Task: estimate the ωB97M-V//r2SCAN+rVV10 result for the reaction Al(PEt3)* + 3 F* → Al vacancy + AlF3(PEt3)(g) at a top Al atom (originally bonded to 6 F) on sixfold-coordinated site on the α-AlF3 (01-12) surface (1.92 nm² supercell) (remark: not checked against measurements; a state may be metastable).
Answer: E_des of the etch product 5.80 eV

Task: estimate the DD-PBE0 on HSE06 geometries result for vanadium incorporated on the Ga sublattice in beta-Ga2O3 (space group No. 12) (charge +1, spin 1/2, on the Ga site with 6 O at a mean 2.00 Å, about Cs symmetry, nucleus: V with 6 O at 1.87 to 2.07 Å, part of the defect and with the most spin).
Answer: Voronoi spin population of the atom 0.986 electrons

Q: What does optB88-vdW//rev-vdW-DF2 give for atomic H adsorbate on Si-terminated Mo3Si(110) with a preadsorbed Si density of 8.9 per nm² (supercell area of 1.35 nm²) (remark: the same calculation in rev-vdW-DF2 missed its lab check on clean surfaces)?
A: The formation energy relative to H2(g) is -0.40 eV and the ΔE_ads relative to the clean surface (positive = weaker adsorption) is -0.38 eV.

Q: What does r2SCAN+rVV10 give for isolated Li atom on defective free-standing ML 1H-MoSe2 (one V_Se, upper Se sublayer) (adsorption from the upper side, relaxed)?
A: The shortest Li-Se distance is 2.87 Å.